First-principles data

| crystal | system | theory | remark | shortest interfacial C-Ru bond, adsorbate C to substrate Ru [Å] | shortest interfacial C-H bond, adsorbate C to substrate H [Å] | largest change in d(C–H) from the free to the adsorbed molecule [Å] |
|---|---|---|---|---|---|---|
| CH₂ adsorbed on Ru(0001) precovered with 1 ML H in fcc hollows | coverage 0.99 per nm², intact | r2SCAN+rVV10 | a bond of the surface opens | 2.32 | 1.10 | 0.026 |